Relaxed structures from a DFT study of these cases:
- an O vacancy with added F near the interface of Al2O3 on 4H-SiC(0001)
- an O vacancy near the interface of Al2O3 on 4H-SiC(0001)

They can include metastable forms and reference structures, such as a clean host or a free molecule. Learned potentials proposed many of the starting structures, and made any amorphous part.

A periodic cell (Al50C75FH4O80Si75, net moment 1 μB), relaxed in r2SCAN:
285
Lattice="11.0974 0 0 -0.4268 11.0892 0 0.2194 0.2714 24.2736" pbc="T T T"
C 8.171 0.798 0.113
C 10.32 3.084 0.221
C 7.307 3.748 0.204
C 4.274 4.44 0.164
C 6.475 6.657 0.215
C 0.433 8.212 0.192
C 5.576 9.628 0.171
C 0.053 0.095 0.28
C 5.167 1.522 0.302
C 3.424 7.516 0.274
C 8.669 8.916 0.258
C 2.582 10.479 0.273
C 2.205 2.339 0.365
C 1.288 5.24 0.375
C 9.455 5.983 0.417
Si 6.476 0.269 0.79
Si 8.6 2.524 0.783
Si 5.6 3.275 0.832
Si 4.732 6.192 0.758
Si 6.883 8.403 0.782
Si 8.996 10.687 0.844
Si 0.452 1.845 0.877
Si 7.724 5.453 0.89
Si 1.697 7.022 0.86
Si 3.916 9.211 0.895
Si 0.868 9.902 0.871
Si 3.484 1.078 0.971
Si 2.632 4.059 0.993
Si 10.7 4.747 1.049
Si 9.91 7.704 0.978
C 6.464 0.31 2.709
C 8.596 2.535 2.714
C 5.597 3.282 2.738
C 4.73 6.237 2.696
C 6.901 8.449 2.702
C 9.023 10.681 2.742
C 3.468 1.072 2.815
C 0.489 1.817 2.77
C 2.614 4.037 2.84
C 7.728 5.484 2.775
C 1.745 6.981 2.767
C 9.88 7.718 2.831
C 3.885 9.216 2.767
C 0.911 9.938 2.763
C 10.714 4.754 2.877
Si 6.888 2.044 3.349
Si 5.18 7.962 3.348
Si 1.752 0.571 3.409
Si 9.866 1.317 3.382
Si 3.909 2.802 3.428
Si 8.992 4.251 3.421
Si 6.014 5.011 3.376
Si 3.042 5.774 3.406
Si 8.158 7.217 3.393
Si 2.181 8.706 3.402
Si 10.3 9.453 3.406
Si 7.314 10.177 3.359
Si 4.34 10.925 3.399
Si 0.907 3.525 3.454
Si 0.057 6.492 3.454
C 1.757 0.576 5.298
C 9.868 1.324 5.281
C 6.882 2.057 5.255
C 3.901 2.798 5.312
C 0.91 3.531 5.33
C 9.006 4.274 5.304
C 6.018 5.023 5.274
C 3.041 5.766 5.3
C 0.056 6.494 5.33
C 8.16 7.231 5.285
C 5.174 7.973 5.26
C 2.184 8.708 5.295
C 10.305 9.457 5.293
C 7.312 10.186 5.257
C 4.325 10.929 5.284
Si 6.462 0.333 5.886
Si 3.467 1.065 5.921
Si 0.476 1.804 5.93
Si 8.58 2.554 5.905
Si 5.616 3.297 5.907
Si 2.621 4.037 5.932
Si 10.718 4.766 5.94
Si 7.726 5.511 5.915
Si 4.749 6.255 5.913
Si 1.761 6.988 5.94
Si 9.867 7.733 5.921
Si 6.883 8.467 5.892
Si 3.891 9.207 5.91
Si 0.913 9.941 5.933
Si 9.018 10.682 5.898
C 6.458 0.34 7.77
C 3.464 1.071 7.805
C 0.481 1.806 7.812
C 8.581 2.569 7.787
C 5.622 3.311 7.793
C 2.621 4.042 7.815
C 10.719 4.77 7.824
C 7.734 5.528 7.804
C 4.748 6.26 7.806
C 1.757 6.985 7.825
C 9.867 7.74 7.804
C 6.881 8.474 7.776
C 3.883 9.213 7.806
C 0.918 9.938 7.827
C 9.024 10.684 7.779
Si 8.177 0.838 8.381
Si 5.174 1.586 8.398
Si 2.195 2.315 8.437
Si 10.288 3.036 8.434
Si 7.322 3.814 8.447
Si 4.335 4.529 8.438
Si 9.44 6.022 8.442
Si 6.454 6.759 8.434
Si 3.462 7.486 8.447
Si 8.58 8.97 8.417
Si 5.599 9.698 8.397
Si 10.733 11.165 8.441
Si 1.331 5.259 8.461
Si 0.475 8.214 8.457
Si 2.615 10.449 8.48
C 8.195 0.848 10.25
C 5.175 1.612 10.268
C 2.198 2.332 10.319
C 10.281 3.029 10.321
C 4.343 4.526 10.339
C 9.445 6.043 10.32
C 6.449 6.777 10.332
C 3.444 7.483 10.339
C 8.567 8.985 10.319
C 5.591 9.701 10.289
C 10.745 11.15 10.336
C 7.341 3.845 10.378
C 1.322 5.247 10.371
C 0.47 8.203 10.358
C 2.621 10.465 10.433
Si 6.468 0.373 10.741
Si 0.498 1.808 10.897
Si 8.576 2.545 10.917
Si 5.648 3.304 10.928
Si 10.678 4.765 10.946
Si 4.747 6.263 10.939
Si 6.86 8.497 10.917
Si 9.015 10.71 10.904
Si 3.492 1.151 11.01
Si 2.628 4.043 10.952
Si 7.76 5.611 11.021
Si 1.743 6.961 10.976
Si 9.844 7.757 10.959
Si 3.902 9.197 10.954
Si 0.907 9.906 11.009
H 0.536 1.766 12.372
H 4.742 6.248 12.43
O 10.504 4.71 12.532
O 9.037 10.757 12.546
O 3.557 1.466 12.591
O 8.47 2.416 12.588
O 5.703 3.213 12.597
O 2.794 4.105 12.624
O 7.833 5.917 12.628
O 1.788 6.899 12.637
O 9.655 7.938 12.617
O 6.78 8.539 12.64
O 4.072 9.097 12.586
O 0.82 9.638 12.653
F 6.28 0.207 13.049
Al 5.522 9.646 13.37
Al 4.098 2.9 13.521
Al 8.083 7.467 13.572
Al 10.133 9.413 13.725
Al 9.593 1.023 13.78
Al 6.943 2.417 13.836
Al 9.47 4.034 13.751
Al 1.807 8.345 13.815
Al 2.561 5.352 13.971
O 10.413 2.571 14.166
O 10.524 11.077 14.41
O 7.817 3.811 14.583
O 8.578 8.979 14.618
O 2.571 9.836 14.616
O 8.011 1.04 14.691
O 5.262 2.054 14.684
O 3.955 4.37 14.739
O 2.801 6.984 14.779
O 0.274 8.52 14.821
Al 1.173 11.008 14.84
O 2.095 1.611 14.999
O 1.28 4.486 15.004
Al 0.772 2.735 15.136
O 9.806 5.221 15.085
O 5.427 9.964 15.134
O 7.64 6.83 15.239
Al 7.982 5.15 15.748
Al 6.719 11.134 15.834
Al 3.815 9.489 15.935
Al 0.169 5.452 16.024
Al 4.691 1.415 16.196
Al 8.138 8.39 16.258
Al 4.46 4.367 16.425
Al 2.848 7.09 16.544
O 0.601 10.576 16.586
O 10.961 2.323 16.67
O 6.254 4.339 16.747
O 0.996 6.818 16.741
Al 0.364 8.548 16.663
O 4.533 7.881 16.804
O 3.526 11.037 16.832
O 6.349 1.302 16.899
O 2.334 8.799 16.902
O 7.451 10.027 16.974
O 4.048 2.762 17.16
O 9.686 8.396 17.178
O 8.892 5.045 17.339
O 3.263 5.465 17.298
Al 0.27 0.846 17.532
Al 6.834 2.885 17.683
O 0.344 4.634 17.657
O 7.284 7.423 17.717
Al 10.027 3.522 17.768
Al 2 10.412 17.766
O 8.52 2.559 18.049
Al 5.614 7.733 18.195
O 1.9 1.05 18.291
Al 1.864 5.154 18.425
Al 8.654 6.473 18.368
Al 3.269 2.114 18.605
O 0.567 9.022 18.621
O 9.71 11.193 18.579
Al 7.113 10.276 18.725
O 5.536 9.441 18.874
Al 9.903 9.056 19.011
O 2.355 3.534 19.225
O 10.585 2.631 19.284
O 6.166 3.428 19.348
O 2.708 9.991 19.299
Al 9.156 1.429 19.399
O 9.825 7.22 19.443
O 4.602 1.16 19.456
O 5.353 6.426 19.509
O 7.366 0.786 19.564
O 8.188 9.274 19.641
O 1.699 6.426 19.687
Al 4.312 10.44 19.665
O 8.127 5.502 19.771
Al 1.794 8.416 19.806
Al 6.473 5.087 19.936
Al 0.977 2.85 20.135
Al 5.917 2.021 20.451
O 3.392 8.133 20.59
Al 9.431 6.273 20.935
O 1.515 1.358 21.007
Al 4.427 6.883 21.045
O 10.212 9.674 20.962
O 9.612 1.126 21.202
O 0.672 4.194 21.2
Al 1.509 5.82 21.433
Al 8.517 9.171 21.432
O 4.519 10.322 21.426
Al 11.158 0.247 21.478
O 1.378 9.096 21.497
O 4.417 2.546 21.585
O 3.423 5.469 21.597
O 11.026 6.844 21.742
O 8.288 7.383 21.735
O 7.202 2.328 21.787
O 6.437 5.128 21.777
O 5.73 7.869 21.84
O 9.247 4.685 22.018
Al 3.029 9.334 22.032
O 7.264 10.348 21.973
Al 2.97 1.441 22.114
Al 8.256 0.932 22.379
Al 7.655 3.947 22.514
Al 0.002 8.529 22.511
Al 5.749 9.586 22.485
Al 3.944 4.063 22.606
Al 6.877 6.771 22.564
Al 10.842 4.218 22.744
O 2.762 10.965 23.02
O 0.416 0.386 23.128
O 3.527 8.051 23.118
O 9.371 9.166 23.12
O 2.601 2.824 23.161
O 1.235 5.265 23.222
H 5.36 1.785 23.482
H 9.729 6.305 23.604

A periodic cell (Al50C75FH4O80Si75, charge +1), relaxed in HSE06:
285
Lattice="11.0974 0 0 -0.4268 11.0892 0 0.2194 0.2714 24.2736" pbc="T T T"
C 8.167 0.785 0.127
C 10.315 3.069 0.225
C 7.304 3.733 0.217
C 4.272 4.425 0.182
C 6.475 6.643 0.229
C 0.429 8.195 0.212
C 8.672 8.9 0.249
C 5.577 9.615 0.185
C 0.048 0.078 0.289
C 5.165 1.504 0.32
C 3.419 7.503 0.274
C 2.578 10.467 0.277
C 2.206 2.325 0.373
C 1.281 5.222 0.368
C 9.452 5.965 0.43
Si 6.476 0.252 0.808
Si 8.597 2.508 0.794
Si 5.598 3.257 0.847
Si 4.729 6.178 0.769
Si 6.887 8.388 0.791
Si 0.451 1.827 0.883
Si 7.722 5.435 0.905
Si 1.695 7 0.868
Si 3.912 9.196 0.903
Si 0.865 9.887 0.887
Si 8.992 10.668 0.856
Si 3.481 1.059 0.987
Si 2.627 4.042 1.004
Si 9.905 7.686 0.989
Si 10.698 4.726 1.057
C 6.464 0.282 2.727
C 8.596 2.507 2.727
C 4.73 6.211 2.707
C 6.903 8.424 2.712
C 3.468 1.044 2.831
C 0.487 1.789 2.779
C 5.598 3.255 2.753
C 7.728 5.456 2.79
C 1.746 6.952 2.775
C 9.877 7.692 2.843
C 3.885 9.19 2.778
C 0.91 9.911 2.778
C 9.019 10.653 2.755
C 2.613 4.011 2.851
C 10.714 4.726 2.887
Si 1.752 0.544 3.417
Si 9.866 1.288 3.39
Si 6.889 2.014 3.361
Si 3.909 2.775 3.433
Si 8.993 4.22 3.429
Si 6.014 4.982 3.385
Si 3.043 5.745 3.414
Si 8.157 7.189 3.402
Si 5.182 7.933 3.352
Si 2.182 8.676 3.407
Si 10.296 9.426 3.414
Si 7.313 10.147 3.372
Si 4.34 10.896 3.41
Si 0.907 3.496 3.46
Si 0.057 6.464 3.459
C 1.76 0.54 5.309
C 9.872 1.287 5.293
C 6.884 2.016 5.273
C 3.904 2.762 5.318
C 0.913 3.494 5.338
C 9.009 4.231 5.316
C 6.021 4.982 5.286
C 3.045 5.727 5.31
C 0.059 6.456 5.335
C 8.161 7.194 5.294
C 5.178 7.932 5.265
C 2.188 8.671 5.301
C 10.3 9.423 5.302
C 7.312 10.146 5.275
C 4.327 10.891 5.299
Si 6.462 0.29 5.899
Si 3.471 1.033 5.919
Si 0.482 1.768 5.936
Si 8.584 2.509 5.917
Si 5.616 3.256 5.912
Si 2.623 3.996 5.935
Si 10.722 4.727 5.941
Si 7.731 5.471 5.915
Si 4.753 6.215 5.918
Si 1.766 6.949 5.94
Si 9.869 7.695 5.92
Si 6.882 8.423 5.903
Si 3.898 9.161 5.909
Si 0.911 9.902 5.925
Si 9.016 10.649 5.908
C 6.456 0.283 7.793
C 3.473 1.031 7.81
C 0.49 1.764 7.825
C 8.584 2.51 7.81
C 5.622 3.258 7.806
C 2.626 3.988 7.825
C 10.726 4.724 7.827
C 7.745 5.476 7.8
C 4.757 6.211 7.812
C 1.766 6.937 7.827
C 9.872 7.696 7.8
C 6.882 8.419 7.793
C 3.893 9.159 7.808
C 0.916 9.891 7.813
C 9.018 10.647 7.796
Si 8.16 0.781 8.408
Si 5.184 1.531 8.404
Si 2.202 2.263 8.449
Si 10.294 2.992 8.436
Si 7.325 3.769 8.445
Si 4.337 4.484 8.435
Si 9.449 5.977 8.438
Si 6.469 6.694 8.444
Si 3.471 7.433 8.447
Si 0.481 8.164 8.446
Si 8.586 8.92 8.425
Si 5.603 9.636 8.418
Si 2.616 10.398 8.442
Si 10.734 11.119 8.431
Si 1.341 5.211 8.455
C 8.138 0.777 10.314
C 5.193 1.536 10.299
C 10.28 2.976 10.323
C 4.344 4.471 10.335
C 9.469 5.995 10.312
C 6.477 6.689 10.332
C 3.464 7.426 10.349
C 0.489 8.149 10.344
C 8.579 8.929 10.305
C 5.592 9.626 10.327
C 10.738 11.104 10.318
C 2.216 2.262 10.372
C 7.338 3.793 10.363
C 1.345 5.19 10.362
C 2.616 10.406 10.352
Si 6.43 0.26 10.8
Si 0.482 1.748 10.904
Si 8.561 2.505 10.899
Si 5.647 3.264 10.911
Si 2.641 3.991 10.949
Si 10.704 4.722 10.934
Si 4.775 6.207 10.939
Si 3.881 9.147 10.936
Si 9.01 10.643 10.894
Si 3.502 1.038 10.954
Si 7.803 5.538 11.028
Si 1.758 6.907 10.963
Si 9.861 7.718 10.961
Si 6.888 8.402 10.975
Si 0.91 9.862 10.953
H 0.498 1.7 12.381
H 4.747 6.179 12.43
F 6.203 0.2 12.5
O 10.615 4.688 12.519
O 9.044 10.752 12.528
O 3.715 1.103 12.639
O 8.41 2.431 12.557
O 5.649 3.178 12.59
O 2.806 4.011 12.634
O 1.817 6.857 12.631
O 9.73 7.918 12.614
O 6.901 8.29 12.575
O 3.79 9.245 12.582
O 0.88 9.664 12.599
O 8.024 5.706 12.661
Al 4.049 10.738 13.52
Al 4.064 2.965 13.57
Al 8.099 7.448 13.553
Al 9.531 1.093 13.718
Al 9.401 4.199 13.674
Al 1.893 8.435 13.709
Al 10.108 9.464 13.692
Al 6.944 2.516 13.829
Al 2.536 5.424 13.94
O 10.303 2.66 14.131
O 10.431 11.148 14.397
O 7.891 1.058 14.551
O 7.789 3.856 14.611
O 8.648 8.941 14.608
O 2.654 10.108 14.59
O 5.181 2.03 14.65
O 3.944 4.433 14.737
O 2.817 7.091 14.738
O 0.406 8.786 14.796
O 2.001 1.664 14.861
Al 1.03 11.053 14.892
O 1.263 4.551 14.967
Al 0.69 2.802 15.055
O 9.791 5.303 15.058
O 5.096 10.498 15.068
O 7.614 6.85 15.233
Al 7.984 5.201 15.757
Al 6.644 11.208 15.755
Al 0.155 5.503 16.006
Al 3.802 9.625 16.078
Al 4.729 1.425 16.246
Al 8.122 8.411 16.222
Al 4.442 4.424 16.435
Al 2.815 7.183 16.5
O 10.943 2.408 16.63
O 0.96 6.915 16.648
Al 0.339 8.635 16.637
O 0.552 10.702 16.631
O 6.23 4.389 16.768
O 4.511 8.029 16.819
O 2.289 8.909 16.842
O 6.391 1.403 16.884
O 7.319 10.037 16.872
O 3.456 11.148 16.987
O 4.035 2.803 17.141
O 9.67 8.475 17.162
O 8.91 5.108 17.328
O 3.245 5.558 17.273
Al 0.218 0.983 17.598
O 0.359 4.709 17.649
Al 6.843 2.963 17.716
O 7.269 7.463 17.705
Al 10.042 3.587 17.763
Al 1.905 10.467 17.851
O 8.528 2.659 18.104
Al 5.61 7.796 18.211
O 1.847 1.115 18.377
Al 1.884 5.178 18.437
Al 8.637 6.524 18.371
O 9.634 11.229 18.54
Al 3.276 2.131 18.593
O 0.564 9.081 18.617
Al 7.106 10.329 18.674
O 5.527 9.499 18.88
Al 9.882 9.11 18.999
O 10.653 2.591 19.212
O 2.377 3.566 19.221
O 2.689 10.003 19.333
Al 9.136 1.465 19.406
O 6.151 3.476 19.368
O 9.811 7.272 19.438
O 7.362 0.829 19.535
O 4.597 1.194 19.476
O 5.344 6.476 19.518
O 8.163 9.315 19.61
O 1.688 6.446 19.692
Al 4.294 10.473 19.687
O 8.122 5.539 19.761
Al 1.766 8.436 19.841
Al 6.466 5.137 19.952
Al 1.009 2.843 20.129
Al 5.904 2.065 20.465
O 3.365 8.143 20.614
Al 9.42 6.306 20.932
O 10.187 9.72 20.94
O 1.511 1.372 21.054
Al 4.41 6.903 21.073
O 9.609 1.175 21.203
O 0.66 4.187 21.193
Al 1.495 5.817 21.437
Al 8.505 9.196 21.411
O 4.498 10.332 21.446
Al 11.143 0.27 21.501
O 1.352 9.105 21.524
O 4.41 2.556 21.61
O 3.413 5.476 21.611
O 11.016 6.849 21.742
O 8.269 7.411 21.717
O 7.196 2.345 21.791
O 6.44 5.154 21.784
O 5.718 7.883 21.861
O 9.236 4.704 22.016
O 7.258 10.369 21.97
Al 2.977 1.442 22.142
Al 3.013 9.332 22.055
Al 8.251 0.95 22.387
Al 7.649 3.964 22.524
Al -0.011 8.524 22.543
Al 5.744 9.601 22.494
Al 3.933 4.068 22.625
Al 6.876 6.791 22.575
Al 10.827 4.221 22.743
O 3.517 8.047 23.136
O 9.36 9.147 23.124
O 2.75 10.961 23.052
O 0.378 0.339 23.15
O 2.605 2.815 23.193
O 1.22 5.259 23.229
H 5.358 1.771 23.501
H 9.723 6.283 23.616

A periodic cell (Al50C75FH4O80Si75, net moment 1 μB), relaxed in HSE06:
285
Lattice="11.0974 0 0 -0.4268 11.0892 0 0.2194 0.2714 24.2736" pbc="T T T"
C 8.166 0.798 0.124
C 10.317 3.087 0.229
C 7.304 3.749 0.213
C 4.273 4.44 0.176
C 6.473 6.658 0.225
C 0.428 8.215 0.199
C 5.573 9.629 0.185
C 0.049 0.096 0.283
C 5.165 1.523 0.317
C 3.421 7.522 0.284
C 8.667 8.917 0.256
C 2.58 10.484 0.27
C 2.206 2.341 0.366
C 1.283 5.241 0.369
C 9.452 5.984 0.425
Si 6.473 0.269 0.803
Si 8.597 2.525 0.792
Si 5.598 3.276 0.845
Si 4.729 6.196 0.768
Si 6.883 8.405 0.791
Si 0.451 1.846 0.882
Si 7.722 5.454 0.9
Si 1.693 7.023 0.865
Si 3.909 9.217 0.907
Si 0.865 9.906 0.879
Si 8.993 10.687 0.853
Si 3.48 1.079 0.982
Si 2.627 4.061 0.998
Si 9.906 7.707 0.983
Si 10.698 4.748 1.055
C 6.461 0.311 2.721
C 8.593 2.536 2.721
C 5.594 3.284 2.748
C 4.727 6.239 2.704
C 6.898 8.452 2.71
C 3.465 1.073 2.826
C 0.486 1.818 2.776
C 2.61 4.039 2.845
C 7.725 5.485 2.784
C 1.741 6.983 2.771
C 9.875 7.722 2.838
C 3.881 9.222 2.778
C 0.908 9.94 2.771
C 9.018 10.682 2.75
C 10.711 4.757 2.883
Si 1.749 0.573 3.415
Si 9.863 1.319 3.386
Si 6.885 2.045 3.357
Si 3.905 2.805 3.432
Si 8.989 4.252 3.425
Si 6.01 5.013 3.381
Si 3.038 5.776 3.409
Si 8.154 7.22 3.397
Si 5.176 7.965 3.352
Si 2.178 8.708 3.407
Si 10.295 9.457 3.412
Si 7.311 10.179 3.367
Si 4.336 10.928 3.409
Si 0.904 3.527 3.456
Si 0.053 6.495 3.456
C 1.755 0.579 5.303
C 9.865 1.326 5.284
C 6.878 2.059 5.262
C 3.896 2.801 5.315
C 0.906 3.534 5.33
C 9.002 4.273 5.308
C 6.014 5.023 5.278
C 3.037 5.769 5.299
C 0.051 6.497 5.329
C 8.154 7.235 5.287
C 5.17 7.976 5.263
C 2.181 8.712 5.299
C 10.299 9.463 5.3
C 7.308 10.189 5.266
C 4.322 10.933 5.294
Si 6.458 0.336 5.894
Si 3.465 1.071 5.925
Si 0.474 1.808 5.929
Si 8.578 2.553 5.909
Si 5.609 3.298 5.909
Si 2.616 4.042 5.93
Si 10.715 4.769 5.936
Si 7.723 5.514 5.912
Si 4.744 6.257 5.91
Si 1.756 6.991 5.937
Si 9.862 7.737 5.918
Si 6.875 8.469 5.894
Si 3.889 9.209 5.913
Si 0.909 9.945 5.932
Si 9.013 10.69 5.904
C 6.453 0.344 7.778
C 3.463 1.079 7.811
C 0.478 1.811 7.808
C 8.577 2.565 7.793
C 5.614 3.309 7.797
C 2.616 4.047 7.81
C 10.715 4.775 7.817
C 7.731 5.529 7.795
C 4.744 6.261 7.797
C 1.75 6.989 7.817
C 9.861 7.745 7.798
C 6.873 8.478 7.779
C 3.882 9.217 7.81
C 0.915 9.943 7.82
C 9.015 10.695 7.79
Si 8.16 0.84 8.4
Si 5.174 1.584 8.408
Si 2.188 2.324 8.433
Si 10.287 3.042 8.425
Si 7.317 3.818 8.443
Si 4.327 4.534 8.431
Si 9.437 6.024 8.434
Si 6.45 6.757 8.424
Si 3.456 7.486 8.435
Si 0.47 8.219 8.448
Si 8.575 8.973 8.417
Si 5.596 9.706 8.403
Si 10.731 11.17 8.434
Si 1.327 5.264 8.457
Si 2.608 10.454 8.484
C 8.152 0.845 10.286
C 5.187 1.599 10.285
C 2.192 2.342 10.311
C 10.277 3.032 10.303
C 4.337 4.528 10.327
C 9.444 6.043 10.307
C 6.447 6.776 10.312
C 3.442 7.489 10.314
C 0.464 8.209 10.337
C 8.563 8.986 10.31
C 5.594 9.719 10.297
C 10.736 11.157 10.321
C 7.335 3.853 10.357
C 1.319 5.255 10.363
C 2.608 10.473 10.426
Si 6.443 0.358 10.811
Si 0.491 1.813 10.883
Si 8.572 2.563 10.903
Si 5.646 3.314 10.915
Si 2.625 4.054 10.949
Si 10.677 4.766 10.936
Si 4.742 6.271 10.915
Si 9.843 7.757 10.944
Si 6.858 8.493 10.911
Si 3.897 9.205 10.938
Si 9.011 10.71 10.894
Si 3.481 1.158 11.002
Si 7.759 5.611 11.005
Si 1.74 6.976 10.96
Si 0.892 9.907 11.002
F 6.44 0.378 12.447
H 0.523 1.77 12.356
H 4.751 6.273 12.407
O 10.508 4.69 12.518
O 4.04 9.089 12.547
O 9.049 10.756 12.527
O 3.554 1.49 12.572
O 8.477 2.479 12.568
O 5.709 3.235 12.579
O 2.804 4.117 12.617
O 7.848 5.883 12.612
O 1.773 6.934 12.604
O 9.658 7.922 12.596
O 6.798 8.463 12.609
O 0.779 9.638 12.638
Al 4.118 2.898 13.506
Al 8.106 7.43 13.558
Al 9.47 3.994 13.725
Al 5.365 8.921 13.657
Al 10.131 9.391 13.712
Al 9.591 0.989 13.774
Al 6.949 2.442 13.819
Al 1.783 8.321 13.809
Al 2.563 5.292 14.008
O 10.406 2.532 14.156
O 10.496 11.044 14.425
O 7.967 1.019 14.593
O 5.284 2.029 14.64
O 7.827 3.801 14.589
O 8.577 8.953 14.595
O 2.53 9.816 14.595
O 3.963 4.33 14.743
O 2.739 6.923 14.777
O 0.257 8.5 14.816
Al 1.143 10.975 14.851
O 2.062 1.57 14.993
O 1.284 4.432 15.016
Al 0.753 2.693 15.141
O 9.837 5.152 15.086
O 5.372 10.137 15.053
O 7.712 6.798 15.24
Al 8.044 5.129 15.747
Al 6.709 11.131 15.777
Al 3.804 9.492 15.895
Al 0.186 5.413 16.034
Al 4.721 1.376 16.16
Al 8.148 8.377 16.242
Al 4.47 4.335 16.431
Al 2.848 7.078 16.537
O 0.587 10.558 16.598
O 10.948 2.296 16.677
Al 0.365 8.525 16.657
O 6.253 4.312 16.763
O 0.989 6.791 16.754
O 4.51 7.887 16.841
O 3.513 11.026 16.821
O 6.374 1.301 16.875
O 2.311 8.784 16.868
O 7.436 10.02 16.933
O 4.059 2.719 17.137
O 9.686 8.389 17.18
O 8.921 5.045 17.346
O 3.268 5.443 17.289
Al 0.272 0.829 17.548
Al 6.839 2.869 17.69
O 0.364 4.599 17.665
O 7.285 7.42 17.707
Al 10.04 3.504 17.781
Al 2.003 10.385 17.756
O 8.527 2.563 18.071
Al 5.618 7.734 18.199
O 1.901 1.02 18.306
Al 1.879 5.133 18.424
Al 8.654 6.476 18.365
Al 3.277 2.081 18.583
O 0.569 9.007 18.632
O 9.704 11.179 18.583
Al 7.124 10.276 18.695
O 5.555 9.437 18.885
Al 9.903 9.049 19.004
O 2.369 3.504 19.221
O 10.6 2.605 19.292
O 2.73 9.947 19.277
Al 9.159 1.415 19.406
O 6.17 3.421 19.359
O 9.817 7.222 19.448
O 4.605 1.145 19.466
O 5.359 6.422 19.517
O 7.372 0.779 19.555
O 8.195 9.284 19.636
O 1.708 6.4 19.691
Al 4.32 10.425 19.666
O 8.128 5.506 19.77
Al 1.794 8.406 19.815
Al 6.478 5.082 19.939
Al 0.992 2.835 20.14
Al 5.916 2.017 20.454
O 3.374 8.108 20.623
Al 9.424 6.278 20.936
O 1.516 1.349 21.032
Al 4.429 6.867 21.045
O 10.209 9.666 20.988
O 9.607 1.111 21.211
O 0.681 4.177 21.213
Al 1.511 5.807 21.432
Al 8.508 9.173 21.43
O 4.505 10.305 21.432
Al 11.155 0.24 21.496
O 1.375 9.103 21.504
O 4.417 2.534 21.601
O 3.427 5.459 21.612
O 11.027 6.838 21.742
O 8.282 7.385 21.737
O 7.202 2.321 21.794
O 6.444 5.124 21.782
O 5.721 7.854 21.853
O 9.245 4.688 22.023
Al 3.025 9.322 22.043
O 7.251 10.34 21.982
Al 2.976 1.435 22.128
Al 8.249 0.923 22.385
Al 7.657 3.943 22.52
Al -0.009 8.532 22.508
Al 5.735 9.572 22.495
Al 3.948 4.054 22.618
Al 6.877 6.766 22.571
Al 10.839 4.228 22.749
O 2.765 10.963 23.044
O 0.401 0.369 23.146
O 9.352 9.156 23.137
O 2.613 2.813 23.184
O 1.231 5.268 23.233
O 3.54 8.073 23.15
H 5.358 1.789 23.497
H 9.725 6.304 23.611
